With MACE-MPA-0 (machine-learned potential), we obtain for rhombohedral MgPbMn2Te4 (R3m, No. 160) (remark: not the ground state) an energy of formation of -0.34 eV per atom.